First-principles data

When Mo6TaV [Cmmm, #65] is calculated with DFT (r2SCAN), the formation energy per atom is -0.10 eV/atom.
When LiCmTiO4 [P4/nmm, #129] is calculated with DFT (r2SCAN), the formation energy per atom is -3.23 eV/atom.